crystal; space group; functional; elastic modulus C44 [GPa]; Voigt-Reuss-Hill Poisson ratio ν_VRH; longitudinal sound speed in the polycrystalline material [km/s]; transverse wave speed c_T in a polycrystalline solid [km/s]; Debye temperature Θ_D from the average sound velocity [K]
ordered Li0.5Na0.5Cl; No. 122; SevenNet-l3i5+D3(BJ) (machine-learned potential); 9.81; 0.402; 4.038; 1.637; 191.8